First-principles data

crystal	symmetry	system	theory	remark	electron effective mass m* [m_e]
ordered Mg0.5Zn0.5Cl2	C2/m	+1.6% (100) biaxial strain	LDA	-	0.42
HfZrTi2O8	Pmmm	-1% biaxial strain in the (001) plane	GGA-PBE	doubtful	1.02
CdMnTe2	Cm	-1.5% (001) biaxial strain	GGA-PBEsol	-	1.16
ordered Ge0.1875Si0.8125	Cm	-	GGA-PBEsol	-	0.26